First-principles data

(110)-oriented VRh2Ga surface [P4/mmm], thickness t = 3.9 Å
functional: DFT (PBEsol)
work function: 4.67 eV

RuRhTe4 [P21/c], (001) surface, 12.8 Å film
functional: DFT-LDA
work function: 4.79 eV

(001)-oriented Y3Cu2Zn4 surface [C2/m], thickness t = 22.7 Å
functional: HSE12s
work function: 3.12 eV

WRu2Al [P4/mmm], (110) surface, 4.2 Å film
functional: r2SCAN meta-GGA
work function: 4.88 eV

(010)-oriented Ni4GeSi3 surface [Pmn21], thickness t = 10.4 Å
functional: HSE06 hybrid DFT
work function: 4.86 eV

(100)-oriented LaCuAlSi2 surface [I-4m2], thickness t = 4.1 Å
functional: r2SCAN meta-GGA
work function: 3.85 eV

nickel monoboride (NiB) [Pnma], (010) facet, thickness t = 8.9 Å
functional: BEEF-vdW
work function: 5.55 eV

(110)-oriented VMo3 surface [Fm-3m], thickness t = 8.7 Å
functional: HSE06 hybrid DFT
work function: 4.66 eV

PtPd4Bi, thin film exposing the (010) face, film thickness ~8 Å, plane indexed on the ordered lattice, Au replacing the outermost Pd atoms
functional: HSE12
work function: 4.94 eV

(10-10)-oriented Nb2NiAl3 surface [P63/mmc], thickness t = 4.4 Å
functional: r2SCAN meta-GGA
work function: 4.11 eV

CoFe, thin film exposing the (110) face, roughly 8 Å in thickness, outermost Fe sites occupied by Ru
functional: DFT (PBEsol)
work function: 5.02 eV

(110)-oriented NbNi2Sn surface [Fm-3m], thickness t = 13.0 Å
functional: GAM
work function: 4.33 eV

Y4HfN5 [I4/m], (110) surface, 16.0 Å film
functional: DFT (PBEsol)
work function: 1.51 eV

SrAuAg2 [R3m], (11-20) surface, 4.7 Å film
functional: MS0
remark: doubtful
work function: 3.91 eV

(100)-oriented TiIn surface [Pmma], thickness t = 9.7 Å
functional: DFT-LDA
work function: 4.20 eV

zircon-type gadolinium chromate(V), (110) facet, thickness t = 10.1 Å
functional: DFT (PBEsol)
work function: 4.63 eV